Simulation summary

1. BiTaO4 (Pnc2), neutral v_O (3-fold site), 24-atom simulation cell: GGA-PBEsol theoretical largest spacing between adjacent energy levels near the Fermi level 1.504 eV, theoretical electronic gap between occupied and empty levels 1.274 eV [measured: undoped BiTaO4 (phase not stated): band gap = 2.6 eV]
2. InAlPAs (Cm), (010) surface, 4.1 Å film: WC valence band maximum below the vacuum level 5.48 eV
3. InRhF6 (C2/m), free-standing 2D crystal, 2 monolayers: HSE12 (remark: doubtful) reciprocal of the direction-averaged inverse hole effective mass 4.607 m0
4. Cr2NiB2 (P4/mbm), neutral B_Ni, supercell size: 40 atoms, reference: pure elements: r2SCAN+rVV10 formation enthalpy 1.06 eV
5. HgGa4As4Se (R3m), Br_Se, on 1 of 4 sublattice sites: HSE06 (remark: doubtful: it includes the strain energy of another functional's geometry) energy of substitution 0.78 eV
6. Fr2ScInCl6 (Fm-3m), neutral Fr_i, 30-atom simulation cell: SCAN+rVV10 (remark: doubtful: the moment doesn't fit the electron count, so bands are partly filled on this k-mesh) M_tot per cell 0.671 μ_B, largest local spin magnetic moment μ_spin 0.455 μ_B
7. YPd2Sn2(100) surface (P4/nmm), 4.4 Å slab: r2SCAN+SOC (remark: doubtful: it includes the strain energy of another functional's geometry) surface energy σ 0.89 J/m²
8. YCoSi (P4/nmm): PET-OMat-S (machine-learned potential) second-order elastic constant C44 58.25 GPa, Voigt-Reuss-Hill Poisson ratio ν_VRH 0.242, v_L (polycrystal) 5.417 km/s, shear sound speed (polycrystalline) 3.159 km/s, Debye temperature Θ_D from the average sound velocity 402.6 K